Task: estimate the DFT-r2SCAN result for perovskite potassium zinc fluoride (Pm3̄m) (remark: with a line 82% as strong at 425 cm⁻¹).
Answer: strongest infrared line 190 cm⁻¹

Task: estimate the r2SCAN+U result for Cu2CoSiO5 (C2/m) (remark: with a line 91% as strong at 882 cm⁻¹).
Answer: strongest infrared line 934 cm⁻¹

Task: estimate the r2SCAN+U result for Co-åkermanite (Ca₂CoSi₂O₇).
Answer: strongest infrared line 909 cm⁻¹, strength of the strongest infrared line 1530 km/mol per formula unit, strength per volume of all the infrared lines 47.77 km/mol per Å³, share of the strongest infrared line in the strength of all 21 % and highest vibration at Γ, without the longitudinal shift 1028 cm⁻¹

Q: What does r2SCAN+rVV10 give for RbSr₂BiO₅ (P2₁/c) (remark: with a line 80% as strong at 351 cm⁻¹)?
A: The strongest infrared line is 271 cm⁻¹.

Task: estimate the DFT-r2SCAN result for Mg₂HgCdS₄ (I4̄2m) (remark: with a line 89% as strong at 240 cm⁻¹).
Answer: strongest infrared line 343 cm⁻¹

Q: What does r2SCAN+U give for NiWO4 (P2/c) (remark: with a line 98% as strong at 551 cm⁻¹)?
A: The strongest infrared line is 740 cm⁻¹.

Q: What does DFT-r2SCAN give for Cu₂ZnIn₂S₅ (C222₁)?
A: The strongest infrared line is 238 cm⁻¹, the strength of the strongest infrared line is 470 km/mol per formula unit, the strength per volume of all the infrared lines is 11.88 km/mol per Å³, the share of the strongest infrared line in the strength of all is 19 % and the highest vibration at Γ, without the longitudinal shift is 336 cm⁻¹.

Q: What does r2SCAN+U give for Cu₅O₂(AsO₄)₂ (P1̄) (remark: with a line 82% as strong at 819 cm⁻¹)?
A: The strongest infrared line is 746 cm⁻¹.

Task: estimate the DFT-r2SCAN result for LiMgH₃ (R3c) (remark: with a line 95% as strong at 562 cm⁻¹).
Answer: strongest infrared line 826 cm⁻¹

Q: What does DFT-r2SCAN give for LiLa₃MnO₇ (P2₁/m) (remark: with a line 86% as strong at 425 cm⁻¹)?
A: The strongest infrared line is 313 cm⁻¹.

Task: estimate the DFT-r2SCAN result for InGa₇As₈ (F4̄3m).
Answer: strongest infrared line 259 cm⁻¹, strength of the strongest infrared line 2924 km/mol per formula unit, strength per volume of all the infrared lines 8.29 km/mol per Å³, share of the strongest infrared line in the strength of all 94 % and highest vibration at Γ, without the longitudinal shift 259 cm⁻¹

Task: estimate the r2SCAN+U result for pyrophanite (MnTiO3) (R-3) (remark: with a line 82% as strong at 509 cm⁻¹).
Answer: strongest infrared line 289 cm⁻¹